{"compound": "KNaLiNiO2", "space_group": "I-4m2, tetragonal", "method": "AM05", "N(E) within ~0.2 eV of EF [states/eV per atom]": 0.751, "spin polarisation in the vicinity of the Fermi level [%]": -100, "maximum local spin moment [μ_B]": 0.737}
{"compound": "SrAg2Al2", "space_group": "P4/nmm, tetragonal", "method": "DFT-PBEsol", "remark": "without LO-TO splitting", "maximum zone-center phonon frequency (no LO-TO splitting) [cm⁻¹]": 259}